First-principles data

| Compound | Space group | Case | Method | Remark | Work function φ [eV] |
|---|---|---|---|---|---|
| (1 0 0) Ba2 Cu3 O2 Se2 surface | I4/mmm, no. 139 | t_film = 8.0 Å | vdW-DF2 | doubtful | 4.7 |
| (1 1 0) Ag1 Ca5 Pd4 surface | P4/mmm, no. 123 | t_film = 9.9 Å | DFT-LDA | - | 3.2 |
| Re1 S4 W1 | Pmmn, no. 59 | two-dimensional structure, 2-layer | r2SCAN meta-GGA | - | 4.4 |
| TiCoNiZn | F-43m | (110) surface, 6.1 Å film | DFT-LDA | - | 4.7 |
| (1 0 0) Ge2 Rh5 Si1 surface | Pbam, no. 55 | t_film = 13.4 Å | GGA-PBEsol | - | 4.6 |
| C1 N2 Nb6 | - | film with its surfaces parallel to the (101̄0) planes, ~9 Å thick, indexed on the ordered crystal's axes, outermost Nb replaced by W | HSE06 hybrid DFT | - | 4.4 |
| (0 1 0) Rh2 Y2 Zn1 surface | C2/c, no. 15 | t_film = 10.6 Å | HSE06 hybrid DFT | - | 3.3 |
| (112̄0) N1 Rh1 Ti2 surface | R3̄m, no. 166 | t_film = 7.3 Å | GGA-PBEsol | - | 3.6 |